Simulation summary

bare, unpassivated (110) InP, surface In atom (bonded to 3 P, and to O of the adsorbate; 0.5 Å below the adsorbate-free surface's top heavy atom) beside intact adsorbed acetic acid, surface coverage 0.68 nm⁻² by r²SCAN on r²SCAN+rVV10 geometries => Bader atomic charge q(In) in the electronic ground state 1.03 e, In Bader charge (core-hole state, incl. hole charge) 1.21 e
bixbyite diindium trioxide, Te_O, charge 0, atom: In with 5 O at 2.05 to 2.57 Å and 1 Te at 2.52 Å, 2.5 Å from the defect by r2SCAN meta-GGA => ground-state q_Bader(In) 1.69 e, Bader charge difference Δq of In (defective minus pristine crystal) -0.24 e